(010) AuAgSn₂ surface (#11), 4.3 Å film by BEEF-vdW (remark: doubtful: it includes the strain energy of another functional's geometry) -> surface energy σ 0.48 J/m²
Sc₄ZrRu₅ (#123) by PET-OMAD-S (machine-learned potential) -> wavenumber of the lowest-lying optical phonon at the Brillouin zone centre (negative if imaginary) 49.17 cm⁻¹
(0001) Ni3Sn-type La₃Al surface, 13.4 Å film by r2SCAN+SOC -> surface energy σ 0.85 J/m²
Al₈SiCN₄S₂ (#38) by r²SCAN -> DOS near E_F (about ±0.4 eV) 0.101 states/eV per atom, E_mix (ref. Al₄CN₂S and Al₄SiN₂S, both I4̄2m) 33.40 meV atom⁻¹
CaNd₂Ni₄Ga₂ (#12) by r²SCAN (remark: doubtful: it includes the strain energy of another functional's geometry) -> formation energy -0.46 eV/atom
Cd₅S₃Te₂ (#160) by r²SCAN -> computed max. energy gap near E_F 0.281 eV, computed ε(lowest unoccupied) − ε(highest occupied) 0.281 eV; vs observed: CdS0.6Te0.4 (alloy): optical gap 1.54 eV (film, direct allowed transition, Tauc plot)
Zr₂Nb₂Pd (#139), neutral point defect Vac_Zr, 25-atom cell by HSE06 -> DOS near E_F (about ±0.4 eV) 0.694 states/eV per atom
Cd₂Hg₂SeTe₃ (#25), point defect Cu_Hg, 1 in 8 by PET-OMat-S+D3(BJ) (machine-learned potential) -> energy of substitution 0.38 eV